{"formula": "cubic NbGaF₆(001) slab", "sg": "Fm3̄m", "case": "4.5 Å thick film", "xc": "PET-MAD-S 1.6 (machine-learned potential)", "specific surface energy [J m-2]": 0.08}